According to DFT-PBEsol, Zr3C2S [P63/mmc] has an enthalpy of formation of -1.3 eV per atom.
At the DFT-HSE06 level, ordered Na0.5Li0.5MgI3 [Cm, monoclinic] shows a calculated band gap of 4.3 eV.
According to DFT-HSE06, Ag4SnSb [P4/mmm, tetragonal] has a V/N of 20 Å^3/atom.
According to r2SCAN+SOC, CuAlSeS [Cm, monoclinic] has a DOS near EF (about ±0.4 eV) of 0.098 states/eV per atom.
At the DFT-r2SCAN level, W5Ag [Cmmm, orthorhombic] (-1% (001) biaxial strain) shows a V/N of 16 Å^3/atom.
At the DFT-r2SCAN level, Y5ScSe3S3 [Cm, monoclinic] shows an average bond length from Sc to its 6 closest atoms of 2.790 Å and an average bond length from Y to its 6 closest atoms of 2.822 Å.
At the TASK level, BaAl2Se4 [I422] shows a CBM effective mass of 0.43 m_e.
According to PET-OMAD-S (machine-learned potential), Pt2Ag [P-3m1, trigonal] has a V/N of 15 Å^3/atom.